Computed values

[r2SCAN] Mg2Ga6Sn (space group Imm2): electrons per atom (filled shells, Ga 4s) = 1.2, band centre from the Fermi level (filled shells, Ga 4s) = -6.44 eV, electrons per atom (filled shells, Ga 4p) = 2.4, band centre from the Fermi level (filled shells, Ga 4p) = -3.48 eV, electrons per atom (filled shells, Sn 5s) = 1.5, band centre from the Fermi level (filled shells, Sn 5s) = -6.25 eV
[r2SCAN] Nb4RuIr3 (space group Pmmm): electrons per atom (filled shells, Nb 4d) = 4.1, band centre from the Fermi level (filled shells, Nb 4d) = -2.70 eV, electrons per atom (filled shells, Ru 4d) = 7.3, band centre from the Fermi level (filled shells, Ru 4d) = -2.47 eV, electrons per atom (filled shells, Ir 5d) = 7.9, band centre from the Fermi level (filled shells, Ir 5d) = -3.25 eV
[r2SCAN+rVV10] In1 La6 Te5 (space group C2/m): electrons per atom (filled shells, In 5p) = 2.3, band centre from the Fermi level (filled shells, In 5p) = -0.92 eV, electrons per atom (filled shells, Te 5s) = 1.6, band centre from the Fermi level (filled shells, Te 5s) = -12.12 eV, electrons per atom (filled shells, Te 5p) = 4.4, band centre from the Fermi level (filled shells, Te 5p) = -3.86 eV
[r2SCAN] Ga8 Pt1 Y2 (space group P4/mmm): electrons per atom (filled shells, Ga 4p) = 1.9, band centre from the Fermi level (filled shells, Ga 4p) = -3.65 eV
[r2SCAN+rVV10] YbAuBi (space group P63mc): electrons per atom (filled shells, Yb 5d) = 1.8, electrons per atom (filled shells, Yb 4f) = 13.8, band centre from the Fermi level (filled shells, Yb 4f) = -0.48 eV, electrons per atom (filled shells, Au 5d) = 9.6, band centre from the Fermi level (filled shells, Au 5d) = -5.51 eV, electrons per atom (filled shells, Bi 6s) = 1.6
[r2SCAN] P2 Rh1 Zr6 (space group P-62m): electrons per atom (filled shells, Zr 4d) = 3.1, band centre from the Fermi level (filled shells, Zr 4d) = -1.89 eV, electrons per atom (filled shells, Rh 4d) = 8.2, band centre from the Fermi level (filled shells, Rh 4d) = -3.41 eV, electrons per atom (filled shells, P 3p) = 3.8, band centre from the Fermi level (filled shells, P 3p) = -3.85 eV
[r2SCAN] O9 P2 Sn4 (space group P21/c): electrons per atom (filled shells, O 2p) = 5.0, band centre from the valence band top (filled shells, O 2p) = -3.93 eV
[r2SCAN+rVV10] C6H12N4OS (space group P-1): electrons per atom (filled shells, N 2p) = 3.3, band centre from the valence band top (filled shells, N 2p) = -5.11 eV, electrons per atom (filled shells, S 3p) = 4.4, band centre from the valence band top (filled shells, S 3p) = -1.51 eV
[r2SCAN] Ba6 F2 N1 O3 (space group C2/m): electrons per atom (filled shells, Ba 5p) = 5.9, band centre from the Fermi level (filled shells, Ba 5p) = -14.20 eV, electrons per atom (filled shells, O 2p) = 5.3, band centre from the Fermi level (filled shells, O 2p) = -4.02 eV, electrons per atom (filled shells, N 2p) = 4.7, band centre from the Fermi level (filled shells, N 2p) = -1.94 eV
[r2SCAN] Mo3 Ta4 Ti4 (space group C2/m): electrons per atom (filled shells, Ti 3d) = 2.9, band centre from the Fermi level (filled shells, Ti 3d) = -1.48 eV, electrons per atom (filled shells, Ta 5d) = 4.0, band centre from the Fermi level (filled shells, Ta 5d) = -1.95 eV, electrons per atom (filled shells, Mo 4d) = 5.4, band centre from the Fermi level (filled shells, Mo 4d) = -2.01 eV
[r2SCAN+rVV10] Br8 I2 Pa1 Rb1 (space group P-1): electrons per atom (filled shells, Rb 4p) = 6.0, band centre from the valence band top (filled shells, Rb 4p) = -9.85 eV, electrons per atom (filled shells, Pa 6d) = 2.6, electrons per atom (filled shells, Pa 5f) = 1.6, band centre from the valence band top (filled shells, Pa 5f) = -1.57 eV, electrons per atom (filled shells, I 5p) = 4.9
[r2SCAN] Al1 Cu1 Ni2 (space group P4/mmm): electrons per atom (filled shells, Ni 3d) = 8.9, band centre from the Fermi level (filled shells, Ni 3d) = -1.86 eV, electrons per atom (filled shells, Cu 3d) = 9.7, band centre from the Fermi level (filled shells, Cu 3d) = -3.34 eV, electrons per atom (filled shells, Al 3p) = 2.4, band centre from the Fermi level (filled shells, Al 3p) = -4.40 eV
[r2SCAN] RbMn(CN)3 (space group P21/c): electrons per atom (filled shells, N 2p) = 3.8, band centre from the valence band top (filled shells, N 2p) = -4.75 eV
[r2SCAN] Fe5 Ni1 Ta6 (space group Immm): electrons per atom (filled shells, Ta 5d) = 4.0, band centre from the Fermi level (filled shells, Ta 5d) = -2.79 eV, electrons per atom (filled shells, Fe 3d) = 6.8, band centre from the Fermi level (filled shells, Fe 3d) = -2.21 eV, electrons per atom (filled shells, Ni 3d) = 8.7, band centre from the Fermi level (filled shells, Ni 3d) = -2.62 eV
[r2SCAN] Al1 La1 Sn1 (space group P-6m2): electrons per atom (filled shells, Sn 5s) = 1.2, band centre from the Fermi level (filled shells, Sn 5s) = -8.46 eV, electrons per atom (filled shells, Sn 5p) = 2.8, band centre from the Fermi level (filled shells, Sn 5p) = -3.06 eV
[r2SCAN] Ag1 F6 Ru1 Tl1 (space group C2): electrons per atom (filled shells, Tl 6s) = 1.9, band centre from the valence band top (filled shells, Tl 6s) = -3.32 eV, electrons per atom (filled shells, Tl 6p) = 0.3, band centre from the valence band top (filled shells, Tl 6p) = -5.00 eV, electrons per atom (filled shells, Ag 4d) = 9.9, band centre from the valence band top (filled shells, Ag 4d) = -1.67 eV
[r2SCAN] hexagonal Ho(OH)3: electrons per atom (filled shells, Ho 5d) = 1.2, band centre from the valence band top (filled shells, Ho 5d) = -2.96 eV, electrons per atom (filled shells, O 2p) = 5.0, band centre from the valence band top (filled shells, O 2p) = -2.60 eV, electrons per atom (filled shells, H 1s) = 0.3, band centre from the valence band top (filled shells, H 1s) = -5.41 eV
[r2SCAN] Al2 B1 La1 Ru2 (space group P4/mmm): electrons per atom (filled shells, Al 3p) = 2.0, band centre from the Fermi level (filled shells, Al 3p) = -2.90 eV, electrons per atom (filled shells, B 2p) = 2.3, band centre from the Fermi level (filled shells, B 2p) = -3.71 eV
[r2SCAN] C-type Lu2Si2O7: electrons per atom (filled shells, Lu 5d) = 1.1, band centre from the valence band top (filled shells, Lu 5d) = -2.89 eV, electrons per atom (filled shells, Lu 4f) = 14, band centre from the valence band top (filled shells, Lu 4f) = -1.47 eV, electrons per atom (filled shells, Si 3p) = 0.9, band centre from the valence band top (filled shells, Si 3p) = -4.12 eV
[r2SCAN] Ga4 Ir1 Ru3 (space group Pmmm): electrons per atom (filled shells, Ga 4p) = 2.0, band centre from the Fermi level (filled shells, Ga 4p) = -4.24 eV
[r2SCAN] Au5 Ba6 (space group Immm): electrons per atom (filled shells, Ba 5p) = 6.0, band centre from the Fermi level (filled shells, Ba 5p) = -14.44 eV, electrons per atom (filled shells, Au 5d) = 9.8, band centre from the Fermi level (filled shells, Au 5d) = -4.62 eV
[r2SCAN] Au7Al5 (space group C2/m): electrons per atom (filled shells, Au 5d) = 9.6, band centre from the Fermi level (filled shells, Au 5d) = -5.49 eV, electrons per atom (filled shells, Al 3p) = 2.3, band centre from the Fermi level (filled shells, Al 3p) = -4.56 eV
[r2SCAN] Ba1 Ge3 O9 Zr1 (space group P-6c2): electrons per atom (filled shells, Ba 5p) = 6.0, band centre from the valence band top (filled shells, Ba 5p) = -10.27 eV, electrons per atom (filled shells, Zr 4d) = 1.7, band centre from the valence band top (filled shells, Zr 4d) = -2.74 eV, electrons per atom (filled shells, Ge 4s) = 0.5, band centre from the valence band top (filled shells, Ge 4s) = -6.96 eV
[r2SCAN] Ga3 In1 Nb12 (space group Pmmm): electrons per atom (filled shells, Ga 4s) = 1.0, band centre from the Fermi level (filled shells, Ga 4s) = -7.05 eV, electrons per atom (filled shells, Ga 4p) = 2.3, band centre from the Fermi level (filled shells, Ga 4p) = -2.68 eV
[r2SCAN] Ba1 In9 Pt2 (space group P6/mmm): electrons per atom (filled shells, In 5p) = 2.0, band centre from the Fermi level (filled shells, In 5p) = -3.74 eV
[r2SCAN+U] Cr3 O24 P6 V1 (space group P1): electrons per atom (filled shells, O 2p) = 4.9, band centre from the valence band top (filled shells, O 2p) = -3.37 eV
[r2SCAN] Cu2 Sb1 Y2 (space group P4/mbm): electrons per atom (filled shells, Y 4d) = 2.2, band centre from the Fermi level (filled shells, Y 4d) = -2.28 eV, electrons per atom (filled shells, Cu 3d) = 9.7, band centre from the Fermi level (filled shells, Cu 3d) = -3.40 eV, electrons per atom (filled shells, Sb 5s) = 1.6, band centre from the Fermi level (filled shells, Sb 5s) = -10.01 eV
[r2SCAN+rVV10] (NH4)(N3) (space group Pmna): electrons per atom (filled shells, N 2p) = 3.5, band centre from the valence band top (filled shells, N 2p) = -5.24 eV, electrons per atom (filled shells, H 1s) = 0.5, band centre from the valence band top (filled shells, H 1s) = -8.10 eV
[r2SCAN+rVV10] C5H10N2O (space group Cc): electrons per atom (filled shells, N 2p) = 3.6, band centre from the valence band top (filled shells, N 2p) = -4.83 eV
[r2SCAN+rVV10] Fr1 S3 (space group P-1): electrons per atom (filled shells, S 3p) = 4.3, band centre from the valence band top (filled shells, S 3p) = -3.44 eV
[r2SCAN] Nb1 P2 Pd1 (space group Pnma): electrons per atom (filled shells, Nb 4d) = 4.4, band centre from the Fermi level (filled shells, Nb 4d) = -3.55 eV, electrons per atom (filled shells, Pd 4d) = 9.1, band centre from the Fermi level (filled shells, Pd 4d) = -4.18 eV, electrons per atom (filled shells, P 3p) = 3.5, band centre from the Fermi level (filled shells, P 3p) = -4.57 eV
[r2SCAN] Ir2 Mg1 Zr1 (space group P4/mmm): electrons per atom (filled shells, Zr 4d) = 3.0, band centre from the Fermi level (filled shells, Zr 4d) = -3.59 eV, electrons per atom (filled shells, Ir 5d) = 8.2, band centre from the Fermi level (filled shells, Ir 5d) = -3.13 eV